Mo4CP2 (#189) (fixed V4CP2 cell) was studied in DFT-PBEsol, where its computed energy gap equals 0.00 eV.